{"formula": "β-TeO3", "case": "[0001] axis strained uniaxially by +3%", "xc": "MACE-MPA-0 (machine-learned potential)", "energy relative to the unstrained cell [meV/atom]": 5.544, "uniaxial stress, positive in tension [GPa]": 5.003}
{"formula": "10H-SiC", "sg": "P3m1", "case": "ε_biax = +1% in the (10-10) plane, all other strains zero", "xc": "PET-OMat-S (machine-learned potential)", "energy relative to the unstrained cell [meV/atom]": 3.574, "mean in-plane stress, positive in tension [GPa]": 5.317}
{"formula": "GaAlAs2", "sg": "P3m1", "case": "+1.5% biaxial strain in the (0001) plane", "xc": "PBEsol+D3(BJ)", "energy relative to the unstrained cell [meV/atom]": 5.181, "mean in-plane stress, positive in tension [GPa]": 2.437}
{"formula": "FeB", "sg": "Cmcm", "case": "sheared by +6.75% between the [100] and [001] axes", "xc": "HSE12s", "remark": "doubtful", "energy relative to the unstrained cell [meV/atom]": 16.57, "shear stress [GPa]": 8.721}
{"formula": "SrPb3S4", "sg": "R-3m", "case": "[1-100] axis strained uniaxially by +1%", "xc": "PET-OMAD-S (machine-learned potential)", "energy relative to the unstrained cell [meV/atom]": 0.417, "uniaxial stress, positive in tension [GPa]": 0.512}
{"formula": "pyrochlore Lu2Ti2O7", "case": "[001] axis strained uniaxially by +0.5%", "xc": "PET-OMAD-S+D3(BJ) (machine-learned potential)", "energy relative to the unstrained cell [meV/atom]": 0.288, "uniaxial stress, positive in tension [GPa]": 1.632}
{"formula": "Rh2O3(II)-type Ga2O3", "case": "under biaxial strain of +0.5% in the (010) plane", "xc": "r2SCAN meta-GGA", "energy relative to the unstrained cell [meV/atom]": 0.626, "mean in-plane stress, positive in tension [GPa]": 2.117}
{"formula": "BaPd2Sn2", "sg": "C2/m", "case": "uniaxial strain ∥ [100]: +2.4%, transverse dimensions constant", "xc": "MACE-MPA-0 (machine-learned potential)", "energy relative to the unstrained cell [meV/atom]": 3.046, "uniaxial stress, positive in tension [GPa]": 1.493}
{"formula": "Heusler TiCo2Al", "sg": "Fm-3m", "case": "-1% uniaxial strain along [110]", "xc": "SevenNet-l3i5 (machine-learned potential)", "energy relative to the unstrained cell [meV/atom]": 0.475, "uniaxial stress, positive in tension [GPa]": -1.189}
{"formula": "Al2Se5", "sg": "C2/m", "case": "-2% uniaxial strain along [010]", "xc": "SevenNet-0+D3(BJ) (machine-learned potential)", "energy relative to the unstrained cell [meV/atom]": 2.241, "uniaxial stress, positive in tension [GPa]": -1.444}
{"formula": "rock-salt GaN", "sg": "Fm-3m", "case": "[001] axis strained uniaxially by +2%", "xc": "GFN1-xTB (tight binding)", "energy relative to the unstrained cell [meV/atom]": 2.341, "uniaxial stress, positive in tension [GPa]": 3.312}
{"formula": "Al3As2Sb", "sg": "I-4m2", "case": "under biaxial strain of -1.5% in the (001) plane", "xc": "r2SCAN meta-GGA", "energy relative to the unstrained cell [meV/atom]": 3.887, "mean in-plane stress, positive in tension [GPa]": -1.690}